DFT results

Crystal; Symmetry; Case; Method; Remark; Result
cubic Ca2CoPO6; #225; -; DFT-PBEsol; -; "near-Fermi-level density of states (DOS, window half-width ≈ 0.2 eV) 0.358 states/eV per atom; spin polarization near EF -98.39 %; G_VRH 99.36 GPa; isotropic Young's modulus in the Voigt–Reuss–Hill (VRH) scheme 253.7 GPa; stiffness matrix element C11 297.3 GPa; stiffness matrix element C12 135.7 GPa"
tetragonal MnPd2Ni intermetallic; #123; -; DFT (LDA); not the ground state; "near-Fermi-level density of states (DOS, window half-width ≈ 0.2 eV) 1.434 states/eV per atom; average electron speed at the Fermi level 2.530 10⁵ m/s; spin polarization near EF -10.72 %; G_VRH 58.90 GPa; isotropic Young's modulus in the Voigt–Reuss–Hill (VRH) scheme 158.6 GPa; stiffness matrix element C11 252.2 GPa"
B2 VRu; #221; uniaxially strained by +2.4% along [111]; mBEEF; -; "near-Fermi-level density of states (DOS, window half-width ≈ 0.2 eV) 1.581 states/eV per atom; average electron speed at the Fermi level 3.224 10⁵ m/s; total energy per atom referenced to zero strain 5.914 meV atom⁻¹; σ (uniaxial, tension positive) 5.872 GPa"
monoclinic calcium mercury arsenide Ca3Hg2As4; #12; -; WC; -; near-Fermi-level density of states (DOS, window half-width ≈ 0.2 eV) 0.119 states/eV per atom